TmIrSn (space group P-62m), (0001) surface, ending in Tm3Ir over Ir2Sn3
functional: DFT (r2SCAN)
electron work function: 3.22 eV

Al8Ni4Y (space group I4/mmm, No. 139), (110)-oriented surface, 2 Al termination above 2 Al and 2 Ni
functional: DFT (r2SCAN)
electron work function: 4.29 eV

Mn2Fe (space group C2/c), (110) surface, ending in Mn over Mn and Fe
functional: DFT (r2SCAN)
electron work function: 3.66 eV

LaPt5 (space group P6/mmm, No. 191), (10-11)-oriented surface, a half-occupied layer of Pt termination above LaPt2
functional: DFT (r2SCAN)
electron work function: 4.21 eV